First-principles data

crystal, symmetry, functional, result
CrAu2Pd, "P4/mmm, No. 123", r²SCAN+rVV10, DOS near EF (about ±0.2 eV) 0.562 states/eV per atom; average Fermi velocity 4.074 10⁵ m/s; spin polarization P close to the Fermi level 78.72 %; largest local magnetic moment (spin contribution) 3.860 μB
ordered Hf0.5Zr0.5Ag, "P4mm, No. 99", optB88-vdW, DOS near EF (about ±0.2 eV) 0.553 states/eV per atom; average Fermi velocity 4.714 10⁵ m/s
BaAgO2, "Cmmm, No. 65", r²SCAN, DOS near EF (about ±0.2 eV) 0.436 states/eV per atom
PbHg4Te3Se2, C2/m, PBEsol+D3(BJ), DOS near EF (about ±0.2 eV) 0.440 states/eV per atom